First-principles data

low-density amorphous InGaZnO₄ (5.24 g/cm³), Ga atom (bonded to 4 O at 1.82 to 1.88 Å) (the lower in coupling of 2 such), pristine structure from quench run 5 by LAK on r2SCAN geometries (remark: such values missed their lab check; a learned potential made the glass) -> nuclear quadrupole coupling constant C_Q of ⁷¹Ga 12.0 MHz